Simulation summary

Q: What does DFT-r2SCAN give for CuPd$_{2}$Pt$_{3}$ (P$\bar{3}$m1)?
A: The d$_{NN}$(Pt–Cu) is 2.63 Å, the shortest Pd–Pd bond length is 2.74 Å and the shortest Pt–Pt bond length is 2.74 Å.